{"compound": "LaTlI", "system": "neutral La monovacancy in a sheet, pure-element reservoirs, 24-atom supercell", "method": "PBEsol", "formation enthalpy [eV]": 3.39}
{"compound": "In3GaTe3S", "space_group": "Cm", "system": "neutral Ga-on-S antisite, 32-atom cell, from the pure elements", "method": "r2SCAN+rVV10", "formation enthalpy [eV]": 1.60}
{"compound": "PtNiAgAl3", "space_group": "P3m1", "system": "neutral Ag interstitial, 24-atom cell, from the pure elements", "method": "r2SCAN", "remark": "doubtful: a label or description may not fit the structure that was computed", "formation enthalpy [eV]": 1.69}
{"compound": "HfPdCu", "space_group": "P4/nmm", "system": "neutral Pd-on-Hf antisite, 24-atom cell, from the pure elements", "method": "HSE06", "remark": "doubtful: it includes the strain energy of another functional's geometry", "formation enthalpy [eV]": 1.79}
{"compound": "MgTiNi4", "space_group": "F-43m", "system": "neutral Mg vacancy, 24-atom cell, from the pure elements", "method": "MACE-MPA-0 (machine-learned potential)", "formation enthalpy [eV]": 2.19}
{"compound": "Sr4Te3", "space_group": "R-3m", "system": "neutral interstitial Te, 28-atom supercell, Sr-rich conditions", "method": "r2SCAN", "remark": "doubtful", "formation enthalpy [eV]": -0.13}
{"compound": "Hf2Te3", "space_group": "R-3", "system": "neutral Hf monovacancy (8-fold site), 30-atom supercell, Te-rich conditions", "method": "r2SCAN+D3(BJ)", "remark": "doubtful: it includes the strain energy of another functional's geometry", "formation enthalpy [eV]": -2.10}
{"compound": "Ta5GaSi2", "space_group": "I4/mcm", "system": "neutral Ga monovacancy, pure-element reservoirs, 32-atom supercell", "method": "PBEsol", "formation enthalpy [eV]": 4.35}